PBEsol on r2SCAN+rVV10 geometries run on freestanding ZrO₂ membrane with (101) faces and 8 cation layers, derived from the polar oIII polymorph (Pca2_1), P ∥ c, 5 H₂O(ads) per face, 37 Å² cell (remark: not checked against measurements; includes the effect of the field from its faces' net charge; it may have no barrier to the lower form; only metastable) finished: surface excess energy per unit area relative to the parent crystal and gaseous H₂O at 0 K, averaged over both sides = -0.631 J/m2, energy above the monoclinic bulk (space group P21/c), with H₂O referenced to the free molecule at 0 K = -130.4 meV per cation
one-shot HSE06 on r2SCAN+rVV10 orbitals and geometries run on freestanding HfO₂ membrane with (101) faces and 8 cation layers, derived from the polar oIII polymorph (Pca2_1), polar direction c, 36 Å² surface cell with 2 H⁺ attached to the negative face and 2 OH⁻ to the positive face (remark: not checked against measurements; includes the effect of the field from its faces' net charge) finished: surface excess energy per unit area relative to the parent crystal and gaseous H₂O at 0 K, averaged over both sides = 1.103 J/m2, energy above the monoclinic bulk (space group P21/c), with H₂O referenced to the free molecule at 0 K = 385.1 meV per cation, ΔE per surface charge pair added by H₂O uptake, vs. the bare slab (negative if favorable) = -1.881 eV